Calculated properties

r2SCAN+rVV10 gives Ag2BaS2 (space group P-3m1) a density of 5.86 g/cc, a decomposition energy ΔEd (compound minus competing phases) of 10 meV atom⁻¹ and an E_coh of 4.00 eV per atom.

r2SCAN predicts that RbSiF5 (space group Pna2_1) has a density of 3.32 g/cc, a decomposition energy ΔEd (compound minus competing phases) of 15 meV atom⁻¹ and an E_coh of 4.79 eV per atom.

r2SCAN predicts that PtCsF6 (space group R-3m) has a density of 4.96 g/cc, a decomposition energy ΔEd (compound minus competing phases) of -58 meV atom⁻¹ and an E_coh of 3.40 eV per atom.

r2SCAN predicts that ZrIr2Cu (space group Pmmn) has a density of 14.62 g/cc, an E_coh of 6.44 eV per atom and a DOS at EF of 0.745 per eV per atom.